Computed values

Crystal, Space group, Method, Result, observed
ilmenite-type MgTiO₃, -, r²SCAN, calculated density 3.90 g/cc; E_compound − E_competing phases -20 meV atom⁻¹; cohesion energy 6.22 eV atom⁻¹, density 3.84 g/cm³ (rhombohedral)
Er₂Ru₃Si₅, #72, r²SCAN, calculated density 8.09 g/cc; E_compound − E_competing phases -36 meV atom⁻¹; D(EF) 0.15 per eV per atom, -
Na₂ZnGeO₄, #31, r²SCAN, calculated density 3.91 g/cc; cohesion energy 4.22 eV atom⁻¹, -
InSbTe₄, #12, vdW-DF-cx, calculated density 5.90 g/cc; D(EF) 0.44 per eV per atom, -
Ba₃Ag₄Au₄, #71, r²SCAN, calculated density 9.11 g/cc; E_compound − E_competing phases 36 meV atom⁻¹; cohesion energy 3.34 eV atom⁻¹; D(EF) 0.31 per eV per atom, -
HfZrTi₂P₂, #107, r²SCAN, calculated density 7.28 g/cc; E_compound − E_competing phases 9 meV atom⁻¹; cohesion energy 5.94 eV atom⁻¹; D(EF) 0.42 per eV per atom, -
BiRhSe, #198, r²SCAN, calculated density 10.19 g/cc; E_compound − E_competing phases -103 meV atom⁻¹; cohesion energy 3.89 eV atom⁻¹, "density 10.47 g/cm³ (pyrite type, 298 K, ordered, X-ray density)"
Sc4BiS2, Cmcm, r²SCAN, calculated density 5.15 g/cc; E_compound − E_competing phases 9 meV atom⁻¹; cohesion energy 4.96 eV atom⁻¹; D(EF) 0.38 per eV per atom, -
La₃SbO₇, #63, r²SCAN, calculated density 6.53 g/cc; E_compound − E_competing phases -77 meV atom⁻¹; cohesion energy 6.27 eV atom⁻¹, -
Sc6CP2, P21/c, PBEsol, calculated density 3.54 g/cc; E_compound − E_competing phases -9 meV atom⁻¹; D(EF) 0.81 per eV per atom, -
Hf₃TiN₄, #166, PBEsol, calculated density 12.17 g/cc; E_compound − E_competing phases 33 meV atom⁻¹; D(EF) 0.32 per eV per atom, -
ZnNi₂O₄, #141, r²SCAN, calculated density 5.96 g/cc; E_compound − E_competing phases -31 meV atom⁻¹; cohesion energy 4.41 eV atom⁻¹; D(EF) 0.10 per eV per atom, -